DFT results

clean Mo(110) vs. amorphous SiO$_{2}$ with 4.1 OH/nm², initial uptake of MoCl5 after the inhibitor 1,3-dimethylimidazol-2-ylidene (100 Pa; a full layer wherever it stays), p$_{precursor}$ = 10 Pa by transition-state theory on rev-vdW-DF2//r2SCAN+rVV10 (no better than guessing on published processes) (remark: this method missed its lab check on sticking probabilities; first steps on ideal surfaces, not a film's selectivity; one patch of a glass that a learned potential made; the slab has a lower form; this approach missed its lab check on selectivity; uptake on Mo(110) may be too high; uptake on SiO2 may be too low) → log10 of the Mo(110)/SiO$_{2}$ uptake rate ratio at 250 °C 0.0, log10 of the Mo(110)/SiO$_{2}$ uptake rate ratio at 400 °C 2.5